| compound | symmetry | method | remark | residual resistivity per at.% of excess Rh (dilute limit, with Si vacancy as the compensating defect) [μΩ cm] |
|---|---|---|---|---|
| rhodium silicide | No. 198 | PBEsol + defect scattering theory | not checked against measurements; this defect holds the excess only below a site fraction of about 1e-04 at 400 °C; only the initial slope, as a whole at.% may add far less; may not be converged with the cell's size | 1120 |